Simulation summary

α-cristobalite SiO2(101) with 4.9 F per nm², then modified (O replaced by 2 F: 3.7 per nm²), recoil ejection of OSiF3 from the surface, kick along the outward normal to the group OSiF3 as a whole, which has 1 O-Si bond to the surface and whose O lies 2.54 Å below the highest atom, 1.63 nm² cell at 0 K
functional: r²SCAN molecular dynamics
remark: not checked against measurements; the threshold for a recoil of one of its atoms alone could be quite different
threshold recoil energy: 12.9 eV
recoil threshold energy normalised by the frozen-atom removal energy: 2.00